DFT results

According to PBEsol, trigonal TaTi2C2Si (No. 156) (+4.5% shear strain between [1-100] and [11-20]) (remark: doubtful: the average over energy may be far from the value at the Fermi level itself, and can even change the other way) has a D(E) averaged from about 0.4 eV below to about 0.4 eV above EF of 0.326 states/eV per atom.
At the PBEsol level, trigonal HfMoN2 (No. 164) (P-3m1 order with 25% unlike pairs) shows a D(E) averaged from about 0.4 eV below to about 0.4 eV above EF of 0.361 states/eV per atom and a ΔE relative to the P3m1 configuration of -12.96 meV atom⁻¹.
At the LDA level, TiRuO4 (P-421m) (-0.5% biaxial strain in the (100) plane) shows a D(E) averaged from about 0.4 eV below to about 0.4 eV above EF of 0.470 states/eV per atom, a strain energy per atom of 0.266 meV atom⁻¹ and an average in-plane stress (tensile positive) of -1.015 GPa.
At the PBE level, orthorhombic Hg2NaAlAs2 (No. 72) (on the lattice of K2NaAlAs2) shows a D(E) averaged from about 0.4 eV below to about 0.4 eV above EF of 0.374 states/eV per atom.
According to LDA, CoHg5O6 (P3m1) has a D(E) averaged from about 0.4 eV below to about 0.4 eV above EF of 0.353 states/eV per atom, a spin polarisation of the electronic states near the Fermi level of -67.59 % and a largest single-site spin moment (m_max) of 2.395 μ_B.
At the PBE level, orthorhombic ZrSnSe4 (No. 74) (+2% biaxial strain in the (100) plane, other dimensions held) shows a D(E) averaged from about 0.4 eV below to about 0.4 eV above EF of 0.309 states/eV per atom, a strain energy per atom of 4.359 meV atom⁻¹ and an average in-plane stress (tensile positive) of 1.209 GPa.
According to PBEsol, rhombohedral Li8WO6 (No. 148) (-3% biaxial strain in the (0001) plane) (remark: doubtful) has a D(E) averaged from about 0.4 eV below to about 0.4 eV above EF of 0.427 states/eV per atom.
At the LDA level, CoNi4Si10 (Immm) shows a D(E) averaged from about 0.4 eV below to about 0.4 eV above EF of 0.238 states/eV per atom.
At the PBE level, monoclinic Zr3TaSe8 (No. 10) (remark: doubtful: the average over energy may be far from the value at the Fermi level itself, and can even change the other way) shows a D(E) averaged from about 0.4 eV below to about 0.4 eV above EF of 0.287 states/eV per atom.
At the PBE level, orthorhombic SiWO5 (No. 51) (remark: doubtful) shows a D(E) averaged from about 0.4 eV below to about 0.4 eV above EF of 0.152 states/eV per atom.
According to r2SCAN, CoIr (P4/nmm) (P4/nmm order with 17% unlike pairs) has a D(E) averaged from about 0.4 eV below to about 0.4 eV above EF of 1.030 states/eV per atom, a spin polarisation of the electronic states near the Fermi level of -41.29 % and a largest single-site spin moment (m_max) of 2.006 μ_B.
According to PBEsol, monoclinic Co2Pt5RuSi8 (No. 8) has a D(E) averaged from about 0.4 eV below to about 0.4 eV above EF of 0.247 states/eV per atom.